First-principles data

Calculations on V_Al[0] (site 3 of 4) in InAl4Sb5 (#1) (cell size N_atoms = 30) with DFT-PBEsol yield an average outward displacement of the defect's nearest neighbors of -0.308 Å and a largest displacement of a host atom of 0.360 Å.

Calculations on the (11-20) face of AlCu (#166) (4.2 Å thick film) with DFT (LDA) (remark: doubtful: it includes the strain energy of another functional's geometry) yield a surface energy per unit area of 1.55 J/m2.

With DFT (LDA), we obtain for the (11-20) face of InGaPSb (#156) (4.2 Å thick film) (remark: doubtful: it includes the strain energy of another functional's geometry) a surface energy per unit area of 0.53 J/m2.

With rev-vdW-DF2, we obtain for SrAl2Ga2 (#139) (remark: doubtful: it includes the strain energy of another functional's geometry) a formation enthalpy of -0.40 eV/atom.